Calculated properties

Ba5Ta2Nb2O15 [P-3m1, trigonal] | SevenNet-l3i5+D3(BJ) (machine-learned potential) | formation energy -3.0 eV per atom
Ni2Cu [P-3m1], (11-20) surface, 3.8 Å film | PBE | mean distance to the nearest neighbour 2.387 Å | distance between the film's outermost nuclei 2.488 Å | shortest distance between two atoms 2.286 Å
elemental silver [Fm-3m, cubic], Li_Ag, x_Li = 3.7% | PBEsol (remark: doubtful) | density of states within about 0.4 eV of the Fermi level 0.274 states/eV per atom
NaTh3 [Pm-3m, cubic] | PBEsol | density of states within about 0.4 eV of the Fermi level 1.451 states/eV per atom
SnGeSeTe [R3m] | PBEsol | theoretical smallest direct gap 0.241 eV
BiSbSeTe2 [R3m, rhombohedral] | PET-OMat-S+D3(BJ) (machine-learned potential) | elastic constant C44 31.25 GPa
tin(IV) sulfide [Pa-3, cubic], (110) surface, 6.8 Å thick layer | optB88-vdW | surface energy 0.1 J/m²
MoPtNi [Imm2] | LDA | density of states within about 0.2 eV of the Fermi level 0.673 states/eV per atom | mean Fermi velocity 4.256 10⁵ m/s
Hf2GeSiO8 [I-4, tetragonal], neutral V_Hf (site 1 of 2), 24-site supercell, all Δμ = 0 relative to the elemental phases | PET-OMat-S (machine-learned potential) | formation energy 16.4 eV
Hf2CN [P4/mmm], (110) surface, 9.1 Å film | AM05 | density of states within about 0.2 eV of the Fermi level 0.204 states/eV per atom
diindium pentatelluride [I4/m, tetragonal], (100) surface, 12.0 Å thick layer | PBE+D3(BJ) | theoretical smallest direct gap 0.991 eV
lutetium mononitride [Fm-3m, cubic], (001) surface, 11.7 Å thick layer | TPSS | ionization energy 3.2 eV